Crystal  Symmetry  System  Functional  Result
(010)-oriented PdNiGe2 surface  P21/m  thickness t = 5.3 Å  hybrid DFT (HSE06)  density of states within about 0.2 eV of the Fermi level 0.278 states/eV per atom
Pd2Te2SeS  P3m1  sheet, 3 layers  DFT (r2SCAN)  density of states within about 0.2 eV of the Fermi level 0.374 states/eV per atom
Sr4Ca3Zn2  C2/m  -  DFT (r2SCAN)  shortest distance between two atoms 3.063 Å
Cd2GeSe4  I-4  neutral Cd interstitial, 35-atom cell  hybrid DFT (HSE06)  theoretical widest gap near the Fermi level 1.579 eV; theoretical gap between filled and empty levels 0.000 eV
Ga2AlAsSb2  C222  -  DFT-LDA  formation energy -0.22 eV/atom
YPtGa4  P21/m  point defect V_Ga[0] (6-fold site), supercell of 24 atoms  DFT (r2SCAN)  density of states within about 0.4 eV of the Fermi level 0.289 states/eV per atom
(100)-oriented Na2SrCoO4 surface  I-4  thickness t = 14.2 Å  DFT (PBEsol)  net magnetic moment 0.38 μB/atom
(001)-oriented calcium metagermanate perovskite surface  Pnma  thickness t = 10.5 Å  hybrid DFT (HSE06)  theoretical band gap 3.22 eV
spinel mercury chromite  -  point defect In_Hg, 1 out of 4  DFT (r2SCAN)  lattice constant a 8.706 Å; mean distance from the doped site to its 4 nearest neighbours 2.093 Å; change in volume per atom -0.123 %
Ti8PdSi2Sb4  C2  -  DFT (r2SCAN)  lattice constant a 11.45 Å; lattice constant b 10.31 Å; lattice constant c 4.993 Å
(10-10)-oriented Pt3GeBi5 surface  P31m  thickness t = 22.7 Å  AM05  work function 3.98 eV
(10-10)-oriented AuCrTe2 surface  R-3m  thickness t = 3.4 Å  DFT (PBEsol)  surface energy 0.57 J/m2
TiS2  I41/amd  Al substituting for Ti, 1 in 8  GFN1-xTB (tight binding)  theoretical gap between filled and empty levels 0.000 eV
SrTeO4 (strontium tellurate)  C2/c  point defect V_O[0] (next to 1 Te), supercell of 24 atoms  hybrid DFT (HSE06)  theoretical gap between filled and empty levels 3.634 eV
BaTl2S2  R-3m  -  B1WC  theoretical widest gap near the Fermi level 2.342 eV; theoretical gap between filled and empty levels 2.342 eV
(100)-oriented Cs2IrClBr5 surface  I4mm  thickness t = 14.7 Å  BEEF-vdW  work function 6.13 eV